{"compound": "WSSe", "space_group": "R3m", "system": "two-dimensional structure, 2 layers thick", "method": "PBE+D3(BJ)", "remark": "doubtful", "ionization potential [eV]": 5.66}
{"compound": "Ca3Hg2", "space_group": "P4/mbm", "system": "(1 0 0) face, 8.4 Å thick film", "method": "DFT (PBE)", "remark": "doubtful: it includes the strain energy of another functional's geometry", "surface energy [J/m²]": 0.72}
{"compound": "CoCu2", "space_group": "I4/mmm", "system": "(001) surface, 22.0 Å film", "method": "DFT (PBEsol)", "work function [eV]": 4.71}
{"compound": "HfPtS4", "space_group": "P2/m", "system": "two-dimensional structure, number of layers: 1", "method": "r2SCAN+D3(BJ)", "remark": "doubtful: the cell's symmetry or starting geometry may have kept it from a lower structure", "hole mass (harmonic mean over directions) [m_e]": 0.714}
{"compound": "Mn2FeNi", "space_group": "P4/mmm", "system": "(110) surface, 8.0 Å film", "method": "DFT (PBEsol)", "remark": "doubtful", "net magnetic moment [μB per atom]": 1.54}
{"compound": "TlAuP2", "space_group": "R3m", "method": "PBE+D3", "density of states within about 0.2 eV of the Fermi level [states/eV per atom]": 0.606, "mean Fermi velocity [10⁵ m/s]": 5.914}
{"compound": "BiSbS3", "system": "Pb_{Bi} center in a sheet, 1 out of 4", "method": "vdW-DF-cx", "work function [eV]": 6.04}
{"compound": "α-Hf", "method": "DFT (PBEsol)", "density of states within about 0.2 eV of the Fermi level [states/eV per atom]": 0.810, "mean Fermi velocity [10⁵ m/s]": 3.920}
{"compound": "Bi3SbTe6", "space_group": "Pm", "method": "MACE-MPA-0+D3(BJ) (machine-learned potential)", "volume [Å³ per atom]": 33.3}
{"compound": "Rb2NaCoF6", "space_group": "Fm-3m", "method": "DFT (r2SCAN)", "net magnetic moment [μB per atom]": 0.40}
{"compound": "FeCl2", "space_group": "R-3m", "method": "rev-vdW-DF2", "density of states within about 0.2 eV of the Fermi level [states/eV per atom]": 0.805, "mean Fermi velocity [10⁵ m/s]": 1.501, "spin polarisation near the Fermi level [%]": -100, "largest spin moment on one atom [μB]": 3.498, "experiment": "ordered moment = 4.5 μB (CdCl2 type, for Fe, extrapolated to 0 K)"}
{"compound": "rock-salt InSe", "system": "(1 1 0) face, 8.4 Å thick film", "method": "DFT (PBE)", "surface energy [J/m²]": 0.21}
{"compound": "Sc2Ge2S5", "system": "sheet", "method": "DFT (PBE)", "ionization potential [eV]": 5.97}
{"compound": "Al4Te2SeS", "system": "two-dimensional structure", "method": "rSCAN", "remark": "doubtful", "ionization potential [eV]": 5.25}
{"compound": "Li2Cu2SeTe", "space_group": "P4mm", "system": "neutral V_{Te} center, 24-atom cell, μ_i = μ_i(pure element)", "method": "rSCAN", "formation energy [eV]": 2.26}
{"compound": "MnP-type NiSi", "system": "(1 1 0) face, 8.4 Å thick film", "method": "DFT (PBE)", "density of states within about 0.2 eV of the Fermi level [states/eV per atom]": 0.387}
{"compound": "NaAlSi2O6 jadeite", "system": "neutral V_{Na} center, 40 atoms/cell", "method": "MS2", "net spin moment of the cell [μB]": 1, "largest spin moment on one atom [μB]": 0.155}
{"compound": "CaAg", "space_group": "Cmcm", "system": "neutral V_{Ag} center, 24 atoms/cell", "method": "DFT (r2SCAN)", "mean outward shift of the defect site's first shell of neighbours [Å]": 0.004, "largest shift of a host atom [Å]": 0.066}
{"compound": "o-HfO2", "space_group": "Pca2_1", "system": "Zr_{Hf} center, x_Zr = 25%", "method": "HSE06@PBE", "theoretical widest gap near the Fermi level [eV]": 6.019, "theoretical gap between filled and empty levels [eV]": 6.019, "experiment": "undoped HfO2 (monoclinic, P21/c): band gap = 5.7 eV"}
{"compound": "MnCoB2", "space_group": "I-4m2", "system": "neutral V_{Mn} center, 32 atoms/cell", "method": "DFT (PBEsol)", "density of states within about 0.4 eV of the Fermi level [states/eV per atom]": 0.684, "spin polarisation near the Fermi level [%]": 11.79, "net spin moment of the cell [μB]": 8.299, "largest spin moment on one atom [μB]": 1.434}
{"compound": "TiTaVN3", "space_group": "C2", "method": "DFT (PBEsol)", "volume [Å³ per atom]": 9.5}
{"compound": "MgCdCl4", "space_group": "C2/m", "method": "PBE+D3(BJ)", "remark": "without LO-TO splitting", "highest zone-center phonon frequency [cm⁻¹]": 297}
{"compound": "beta-Ge3N4", "system": "neutral V_{N} center (site 2 of 2), 28-atom simulation cell, Ge-rich chemical potentials", "method": "MS2", "remark": "doubtful: it includes the strain energy of another functional's geometry", "formation energy [eV]": 2.68}
{"compound": "Sr5Sb3O12", "space_group": "P-1", "method": "TPSS", "theoretical band gap [eV]": 0.00}